{"compound": "Sn2IF3", "space_group": "C2221, no. 20", "method": "HSE06 with spin-orbit coupling where it matters, at 300 K", "m*_DOS,e (HSE06) [m_0]": 0.61}
{"compound": "NbO5As", "space_group": "P4/n, no. 85", "system": "carriers: electrons", "method": "HSE06 with spin-orbit coupling where it matters, at 300 K", "m*_DOS,e (HSE06) [m_0]": 1.16}
{"compound": "ZnLaGeH", "space_group": "P3m1, no. 156", "method": "HSE06 with spin-orbit coupling where it matters, at 300 K", "m*_DOS,e (HSE06) [m_0]": 0.43}
{"compound": "BeAg2SiS4", "space_group": "Pc, no. 7", "system": "carriers: electrons", "method": "HSE06 with spin-orbit coupling where it matters, at 300 K", "m*_DOS,e (HSE06) [m_0]": 0.27}
{"compound": "AgZn2GaSe4", "space_group": "Cm", "method": "HSE06 with spin-orbit coupling where it matters, at 300 K", "m*_DOS,e (HSE06) [m_0]": 0.14}
{"compound": "SnTl4Se4", "space_group": "P21/c, no. 14", "method": "HSE06 with spin-orbit coupling where it matters, at 300 K", "m*_DOS,e (HSE06) [m_0]": 1.45}
{"compound": "AlHg2AgS4", "space_group": "I-42m, no. 121", "method": "HSE06 with spin-orbit coupling where it matters, at 300 K", "m*_DOS,e (HSE06) [m_0]": 0.17}
{"compound": "BiLuO3", "space_group": "R3c, no. 161", "method": "HSE06 with spin-orbit coupling where it matters, at 300 K", "m*_DOS,e (HSE06) [m_0]": 1.71}
{"compound": "AlCd2AgS4", "space_group": "I-42m, no. 121", "method": "HSE06 with spin-orbit coupling where it matters, at 300 K", "m*_DOS,e (HSE06) [m_0]": 0.21}
{"compound": "Ga2Sr3N4", "space_group": "Pnna, no. 52", "system": "carriers: electrons", "method": "HSE06 with spin-orbit coupling where it matters, at 300 K", "m*_DOS,e (HSE06) [m_0]": 0.27}
{"compound": "In2MgS4", "space_group": "Fd-3m, no. 227", "method": "HSE06 with spin-orbit coupling where it matters, at 300 K", "m*_DOS,e (HSE06) [m_0]": 0.68}
{"compound": "In2CdGeP4", "space_group": "I-42m, no. 121", "method": "HSE06 with spin-orbit coupling where it matters, at 300 K", "m*_DOS,e (HSE06) [m_0]": 0.10}
{"compound": "GaGeI", "space_group": "Cmcm, no. 63", "method": "HSE06 with spin-orbit coupling where it matters, at 300 K", "m*_DOS,e (HSE06) [m_0]": 0.56}
{"compound": "Zn3N2", "space_group": "Ia-3", "method": "HSE06 with spin-orbit coupling where it matters, at 300 K", "m*_DOS,e (HSE06) [m_0]": 0.09}
{"compound": "SnBeP2", "space_group": "I-42d, no. 122", "method": "HSE06 with spin-orbit coupling where it matters, at 300 K", "m*_DOS,e (HSE06) [m_0]": 0.87}
{"compound": "In2GeTe", "space_group": "I-42d, no. 122", "method": "HSE06 with spin-orbit coupling where it matters, at 300 K", "m*_DOS,e (HSE06) [m_0]": 0.02}